DFT results

CH₃N(CH)CH₂CH₂N(CH₃)CH₃* dissociation to CH₃N(C)CH₂CH₂N(CH₃)CH₃* + H* on the NiAl(110) surface exposing both Al and Ni by harmonic transition-state theory on optB88-vdW//rev-vdW-DF2 (remark: the same calculation in rev-vdW-DF2 missed its lab check on barriers) → log10 of the forward rate constant in s⁻¹ (200 °C) 5.6, log10 of the forward rate constant in s⁻¹ (300 °C) 7.1, log10 of the forward rate constant in s⁻¹ (400 °C) 8.2, log10 of the backward rate constant in s⁻¹ (300 °C, per site at unit coverages) 5.6
an isolated pair of neutral B and Ge atoms, lowest electronic state found, head-on collision, by centre-of-mass energy by scalar-relativistic CCSD(T) (remark: not checked against measurements) → distance of closest approach (at 1000 eV) 0.3388 Å, distance of closest approach (at 3000 eV) 0.2054 Å
bare Mo(110) slab, C atom (bonded to 3 H and C; one of 4 alike) of intact adsorbed Si(OEt)4, areal coverage of 0.89 per square nanometer by RPBE ΔSCF on r²SCAN+rVV10 geometries (remark: not checked against measurements; partly dissociated, with a bond stretched by over 18%; the hole is probably overscreened in this small cell; a charge-transfer final state, so the main line may lie higher) → core-level C 1s binding-energy shift (relative to C bonded to 3 H and C in gaseous Si(OEt)4, after adding the adsorbate-free surface's work function) -0.21 eV
gas-phase ion-pair formation e⁻ + SiMeBr3 → SiBr3⁻ + CH3⁺ + e⁻ by B2GP-PLYP-D3(BJ)//ωB97X-D3(BJ) (remark: not checked against measurements) → thermochemical threshold energy at 0 K 10.48 eV